First-principles data

ωB97M-V without VV10//ωB97X-D3(BJ) run on gaseous SiHFBr, name: bromofluorosilyl radical (remark: not checked against measurements) finished: static isotropic electronic polarizability α_iso = 7.59 Å^3
ωB97M-V without VV10//ωB97X-D3(BJ) run on gaseous RuH4, name: ruthenium tetrahydride (remark: not checked against measurements) finished: static isotropic electronic polarizability α_iso = 6.00 Å^3
ωB97M-V without VV10//ωB97X-D3(BJ) run on gaseous MgH, name: magnesium monohydride (remark: not checked against measurements) finished: static isotropic electronic polarizability α_iso = 9.09 Å^3
ωB97M-V without VV10//ωB97X-D3(BJ) run on gaseous PbCl3, name: lead trichloride (remark: not checked against measurements) finished: static isotropic electronic polarizability α_iso = 14.3 Å^3
ωB97M-V without VV10//ωB97X-D3(BJ) run on gaseous CI2, name: diiodomethylene (remark: not checked against measurements) finished: static isotropic electronic polarizability α_iso = 12.9 Å^3
ωB97M-V without VV10//ωB97X-D3(BJ) run on gaseous GaCl2(StBu), name: (tert-butanethiolato)dichlorogallium (remark: not checked against measurements) finished: static isotropic electronic polarizability α_iso = 19.0 Å^3
ωB97M-V without VV10//ωB97X-D3(BJ) run on gaseous GeFBr3, name: tribromofluorogermane (remark: not checked against measurements) finished: static isotropic electronic polarizability α_iso = 13.9 Å^3
ωB97M-V without VV10//ωB97X-D3(BJ) run on gaseous CrOCl3, name: trichlorooxochromium (remark: not checked against measurements) finished: static isotropic electronic polarizability α_iso = 12.4 Å^3